{"formula": "HfPdSi(010)", "sg": "P21/m, #11", "case": "3.9 Å thick film", "xc": "r²SCAN", "electron affinity [eV]": 4.34}
{"formula": "V5CoPt4", "sg": "P4/mmm", "xc": "vdW-DF3-opt2", "N(E) within ~0.2 eV of EF [states/eV per atom]": 0.867}
{"formula": "Ta2RuPt", "sg": "I4/mmm, #139", "xc": "MACE-MPA-0 (machine-learned potential)", "volume [Å³ per atom]": 16.3}
{"formula": "Ca2BiSbO6", "sg": "R3", "case": "Pb substituting for Bi, 1 in 4", "xc": "PBEsol", "total spin magnetic moment of the cell [μ_B]": 1, "highest spin moment of any atom [μ_B]": 0.156}
{"formula": "Ti3VC2N2", "sg": "Cm, #8", "xc": "PBEsol", "theoretical energy gap [eV]": 0.00}
{"formula": "Mn5Ir", "sg": "P-62m, #189", "case": "Ni substituting for Mn (next to 2 Ir and 10 Mn), sublattice concentration 1/30", "xc": "r²SCAN", "length of lattice vector a [angstrom]": 4.379, "lattice parameter c [angstrom]": 3.997, "average distance from the dopant site to its 12 nearest neighbors [angstrom]": 2.507, "volumetric strain based on volume per atom [%]": -0.018}
{"formula": "CsLiSnCl6(11-20)", "sg": "P312, #149", "case": "9.8 Å thick film", "xc": "HSE06", "theoretical energy gap [eV]": 2.91}
{"formula": "IrRhZnSi(110)", "sg": "F-43m, #216", "case": "8.4 Å thick film", "xc": "LDA", "work function Φ [eV]": 5.02}
{"formula": "Fe2Sb3", "sg": "R-3c, #167", "xc": "PBEsol", "K0 [GPa]": 118}
{"formula": "Hf3RhCo2Al3(10-10)", "sg": "P-62m, #189", "case": "17.8 Å thick film", "xc": "r2SCAN+rVV10", "work function Φ [eV]": 4.11}
{"formula": "Sc8P2As2BiSb3", "sg": "C2/m, #12", "xc": "r²SCAN", "average distance between Bi and its 6 nearest neighbours [angstrom]": 2.967, "average distance between Sb and its 6 nearest neighbours [angstrom]": 2.873}
{"formula": "ZnPSeS2", "sg": "C2/m, #12", "case": "two-dimensional crystal, thickness 1 layer", "xc": "G0W0+BSE", "lowest direct exciton binding energy [eV]": 0.740, "energy of the lowest optically active exciton [eV]": 3.707}